CoCaF<sub>4</sub> (I4<sub>1</sub>/a), (0 0 1) face, 8.2-Å-thick slab; HSEsol; max. atomic spin moment m<sub>s</sub> 2.673 μ_B
Pb3Sn3SSe5 (P3m1), neutral Pb vacancy (site 2 of 3), 36-atom cell; r2SCAN; calculated largest energy gap near the Fermi level 0.278 eV; calculated HOMO-LUMO energy gap ΔE<sub>HL</sub> 0.000 eV
AgH<sub>3</sub>NBr (P2<sub>1</sub>/m), Pb<sub>Ag</sub>, 1 of 8 replaced; DD-PBE0; calculated HOMO-LUMO energy gap ΔE<sub>HL</sub> 2.150 eV; total spin magnetic moment of the cell 1 μ_B; max. atomic spin moment m<sub>s</sub> 0.191 μ_B
ordered Ge<sub>0.125</sub>Si<sub>0.875</sub> (Pmma), Ga<sub>Si</sub> (site 4 of 5), 1 of 28 replaced; GFN1-xTB (tight binding); calculated HOMO-LUMO energy gap ΔE<sub>HL</sub> 0.000 eV
D4-ordered silver antimony telluride, (1 1 0) face, 12.0-Å-thick slab; r2SCAN; calculated electronic band gap 0.4 eV [experiment: bulk AgSbTe2 (rocksalt, Fm-3m): band gap 0.01 eV]
Rh<sub>6</sub>Mg<sub>2</sub>C (Fm-3m); PET-OMat-S (machine-learned potential); E<sub>form</sub> -0.3 eV per atom
AlGaTi (I4<sub>1</sub>/amd), Ti<sub>Ga</sub><sup>×</sup>, 24-atom supercell, referenced to the pure elements; AM05 (remark: doubtful: it includes the strain energy of another functional's geometry); ΔE<sub>f</sub> 0.5 eV
Ga<sub>9</sub>Co<sub>2</sub>Sr (P6/mmm), Pd<sub>Co</sub>, 1 of 4 replaced; r2SCAN; length of lattice vector a 7.890 Å; lattice parameter c 3.909 Å; ⟨d<sub>NN</sub>⟩ (dopant site, 3-fold coordination) 2.346 Å; atomic volume change ΔΩ/Ω<sub>0</sub> 2.804 %
AgRuSrP (P4/nmm), (1 0 0) face, 4.0-Å-thick slab; LDA; workfunction 4.2 eV
TaMoSe3Te (Pmm2), Fe substituting for Mo (next to 4 Se and 2 Te), 25% Fe; OFR2; density of states within about 0.4 eV of the Fermi energy 0.501 states/eV per atom
SnZnS<sub>3</sub> (R-3); r²SCAN+D3(BJ); cell volume per atom 21 Å³/atom
ordered InP<sub>0.8</sub>Sb<sub>0.2</sub> (I-4m2); LDA; elastic stiffness c33 88.76 GPa; elastic stiffness c44 38.08 GPa; VRH Poisson's ratio 0.297; Vickers hardness (empirical model) 4.509 GPa